We ran r2SCAN+U on LiMn3CrO8 (R3m) and found that its hole effective mass m_h* in the (001) plane is 3.6 mₑ and its m_h* (∥ c) is 2.5 mₑ.
We ran r2SCAN+U+rVV10 on Mn2AtBr3 (P-3m1) and found that its hole effective mass m_h* in the (001) plane is 0.99 mₑ.
We ran r2SCAN+rVV10 on C7H8O2S2 (No. 14) and found that its hole effective mass along [010] is 1.3 mₑ, its effective hole mass parallel to a is 1.5 mₑ and its effective hole mass along the ab-plane normal is 4.2 mₑ.
When FeI3Cl4 (No. 44) is calculated with r2SCAN+U+rVV10, the effective hole mass parallel to a is 3.1 mₑ, the hole effective mass along [010] is 4.7 mₑ and the m_h* (∥ c) is 5.8 mₑ.
When ordered NaIn0.5Al0.5S2 (No. 82) is calculated with r2SCAN+rVV10, the hole effective mass m_h* in the (001) plane is 1.6 mₑ and the m_h* (∥ c) is 0.71 mₑ.
We ran r2SCAN+rVV10 on Tl2Sc2NpS6 (C2/m) and found that its effective hole mass along a direction tilted 9° from the normal to the a–b plane is 1.8 mₑ, its hole band mass in a direction inclined at 9° to [100] is 3.1 mₑ and its hole effective mass along [010] is 5.6 mₑ.
We ran r2SCAN+rVV10 on Na3Pr2TmSe6 (No. 12) and found that its effective hole mass along a direction tilted 2° from the normal to the a–b plane is 0.93 mₑ and its hole effective mass perpendicular to that direction is 1.2 mₑ.
We ran r2SCAN+rVV10 on C13H4F5N (No. 2) and found that its hole effective mass along [010] is 2.5 mₑ and its hole band mass in a direction inclined at 5° to [100] is 7.8 mₑ.
We ran r2SCAN+rVV10 on Tl2Pb(TeO3)2 (No. 166) and found that its hole effective mass m_h* in the (001) plane is 2.2 mₑ and its m_h* (∥ c) is 1.8 mₑ.
When NiCoO3 (No. 2) is calculated with r2SCAN+U, the hole mass 13° off [01−1] is 2.3 mₑ, the hole mass 12° off [011] is 2.8 mₑ and the hole eff. mass (12° from bc-plane normal) is 4.9 mₑ.
When SrMn2P2 (No. 139) is calculated with DFT (r2SCAN), the hole effective mass m_h* in the (001) plane is 1.8 mₑ and the m_h* (∥ c) is 0.59 mₑ.
We ran r2SCAN+U+rVV10 on RbNa2MnCl6 (No. 1) and found that its effective mass of holes at 18° to the ac-plane normal is 5.2 mₑ, its effective hole mass along a direction tilted 19° from the normal to the a–b plane is 20 mₑ and its hole mass 10° off [111] is 24 mₑ.
When SrNiUSe3 (No. 63) is calculated with DFT (r2SCAN), the effective hole mass parallel to a is 1.9 mₑ, the hole effective mass along [010] is 2.2 mₑ and the m_h* (∥ c) is 2.8 mₑ.
When RbTl2USe4 (No. 10) is calculated with r2SCAN+rVV10, the hole band mass in a direction inclined at 9° to [100] is 0.71 mₑ, the hole effective mass along [010] is 1.4 mₑ and the effective hole mass along a direction tilted 9° from the normal to the a–b plane is 7.4 mₑ.
When Sr2GaMoO6 (No. 14) is calculated with r2SCAN+U, the effective hole mass along a direction tilted 2° from the normal to the a–b plane is 2.9 mₑ, the hole effective mass along [010] is 5.2 mₑ and the hole band mass in a direction inclined at 2° to [100] is 6.1 mₑ.
When HgGa2TeS3 (P1) is calculated with r2SCAN+rVV10, the hole mass 6° off [10−1] is 0.30 mₑ, the effective mass of holes at 3° to the ac-plane normal is 1.2 mₑ and the hole mass 14° off [101] is 3.1 mₑ.